Computed values

HSE06 ΔSCF on r2SCAN geometries run on amorphous ternary oxide containing indium and gallium in a mole ratio of 3 to 1, In atom (neighbours O at 2.06, 2.13, 2.16 and 2.19 Å; H at 1.87 Å; nearest metal Ga at 3.14 Å; 1.87 Å from the defect) at interstitial H (charge -1; as H on metal; nearest metals In at 1.9 Å, In at 2.0 Å, Ga at 2.7 Å, In at 3.2 Å and In at 3.2 Å) (remark: not checked against measurements; a learned potential made the glass; usually not the lowest form at this charge; includes a lasting rearrangement of the glass; without the cell's charged background, about 0.2 eV higher per unit of positive charge) finished: core-level In 3d binding-energy shift (relative to its element's mean in the defect-free film) = 0.04 eV
PBEsol ΔSCF on r2SCAN geometries run on ZB indium phosphide, complex of In-site Si and P-site C, charge 0, atom: In with 1 C at 2.30 Å and 3 P at 2.59 to 2.63 Å, 2.3 Å from the defect (remark: such values missed their lab check, which had only other elements; one k-point can split like atoms by about 0.3 eV) finished: core-level In 3d binding-energy shift (relative to the perfect crystal) = -0.04 eV
HSE06 ΔSCF on r2SCAN geometries run on amorphous ternary oxide containing indium and zinc in a mole ratio of 2 to 1, In atom (neighbours O at 2.15, 2.16, 2.26, 2.26, 2.29 and 2.35 Å; nearest metal In at 3.12 Å), pristine, quenched model 5 (remark: not checked against measurements; a learned potential made the glass) finished: core-level In 3d binding-energy shift (relative to its element's mean in the defect-free film) = 0.16 eV
LAK ΔSCF on r2SCAN geometries run on amorphous In-Ga-Zn-O (In:Ga:Zn = 2:1:2), In atom (neighbours O at 2.08, 2.26, 2.27, 2.28 and 2.31 Å; H at 1.83 Å; nearest metal Ga at 3.22 Å; 1.83 Å from the defect) at interstitial H (charge -1; as H on metal; nearest metals In at 1.8 Å, In at 2.2 Å, Ga at 2.7 Å, Zn at 2.8 Å and Ga at 2.9 Å) (remark: not checked against measurements; a learned potential made the glass; usually not the lowest form at this charge; without the cell's charged background, about 0.2 eV higher per unit of positive charge) finished: core-level In 3d binding-energy shift (relative to its element's mean in the defect-free film) = -0.06 eV
r2SCAN ΔSCF run on amorphous ternary oxide containing indium and gallium in a mole ratio of 2 to 1, In atom (neighbours O at 2.09, 2.17, 2.18, 2.22 and 2.23 Å; H at 1.94 Å; nearest metal Ga at 3.09 Å; 1.94 Å from the defect) at an O vacancy holding two H (charge +2; as one H on metal and a hydroxyl; the missing O was bonded to 4 In; nearest metals In at 2.1 Å, In at 2.2 Å, In at 2.5 Å, In at 2.6 Å and Ga at 3.6 Å) (remark: not checked against measurements; a learned potential made the glass; without the cell's charged background, about 0.2 eV higher per unit of positive charge) finished: core-level In 3d binding-energy shift (relative to its element's mean in the defect-free film) = -0.10 eV
r2SCAN ΔSCF on HSE06 geometries run on amorphous InGaZnO4 with an amorphous Al2O3 overlayer, In atom (bonded to 5 O at 2.11 to 2.41 Å and 1 Cl at 2.58 Å; bonded to the added Cl; 0.4 Å into the amorphous Al2O3 from the interface) at an O vacancy with added Cl (charge +1; 2.1 Å into the amorphous Al2O3 from the interface) in a stack (remark: atoms' shifts narrowly missed their lab check; one small model of the interface; includes a wider rearrangement of the stack; the band offset between the layers probably has the wrong sign) finished: core-level In 3d binding-energy shift (relative to the mean line inside the amorphous InGaZnO4 without the defect) = 0.88 eV
HSE06 ΔSCF on r2SCAN geometries run on amorphous In-Ga oxide (In:Ga = 1:2), In atom (with a share of the trapped electrons; neighbours O at 2.12, 2.14, 2.20 and 2.27 Å; nearest metal In at 2.78 Å; 6.19 Å from the defect) at interstitial H (charge -1; as a hydroxyl; nearest metals Ga at 2.3 Å, Ga at 2.5 Å, Ga at 2.5 Å, Ga at 2.6 Å and In at 3.0 Å) (remark: not checked against measurements; a learned potential made the glass; metals trap two of the electrons, and in HSE06 such forms are almost never as stable as charge +1; includes a lasting rearrangement of the glass; without the cell's charged background, about 0.2 eV higher per unit of positive charge) finished: core-level In 3d binding-energy shift (relative to its element's mean in the defect-free film) = -0.62 eV
HSE06 ΔSCF run on amorphous HfO2 on amorphous In2O3, In atom (bonded to 5 O at 2.08 to 2.15 Å; 3.3 Å from the defect's centre; 1.4 Å into the amorphous In2O3 from the interface) at an O vacancy with 2 La in place of 2 Hf beside it (charge +2; 1.5 Å into the amorphous HfO2 from the interface) in a stack (remark: atoms' shifts narrowly missed their lab check; one small model of the interface; includes a wider rearrangement of the stack) finished: core-level In 3d binding-energy shift (relative to the same atom without the defect) = 0.30 eV